formula & symmetry & case & functional & result \\
\hline
ordered In0.5Sc0.5N & P-4m2, no. 115 & - & DFT (PBE) & lowest optical-branch frequency at the BZ center (negative for an imaginary mode) 157.1 cm-1 \\
TiVC & P3m1, no. 156 & - & r2SCAN meta-GGA & cell volume per atom 11.8 Å3/atom \\
Mo3ReS7Se & P3m1, no. 156 & - & PBE+D3(BJ) & cell volume per atom 17.4 Å3/atom \\
LaTiAl2O6 & P4/nbm, no. 125 & - & r2SCAN meta-GGA & maximum local spin moment 0.793 μ_B \\
Sc2H3P3O9 & P63/m & +2.4% biaxial strain in the (0001) plane & HSE03 & calculated bandgap energy 6.28 eV \\
Ni3Ti-type HfPd3 & - & - & vdW-DF-cx & mean density of states in a window of roughly ±0.4 eV centred on E_F 0.158 states/eV per atom \\
TiGe & F-43m, no. 216 & - & DFT (PBEsol) & calculated bandgap energy 0.15 eV \\
Pt3NiGeSi3 & Pm & at 7.5 GPa & DFT (PBEsol) & d_max from Ni to its first coordination shell 2.869 angstrom; relative volume change -3.614 % \\